Computed values

## near-interfacial germanium vacancy in a SiO₂/Si₀.₅Ge₀.₅ heterostructure ((001) orientation, Si₀.₅Ge₀.₅ strained to match Si), d_int = 9.0 Å in Si₀.₅Ge₀.₅ (interface #2), 1NN shell: 2 Ge, 2 Si
HSE results
remark: one site in one model; a nearby site is lower; a lower state of another sort isn't counted; not converged with the cell's size; this method missed its lab check
vertical charge transition level above the Si₀.₅Ge₀.₅ VBM (charge 0 → -1): 0.35 eV
reorganisation energy released in charge state -1 after vertical charge transition from 0: 0.16 eV
vertical charge transition level above the Si₀.₅Ge₀.₅ VBM (charge -1 → 0): 0.03 eV
reorganisation energy released in charge state 0 after vertical charge transition from -1: 0.16 eV
mass-weighted distortion ΔQ (0/-1): 2.5 amu^½ Å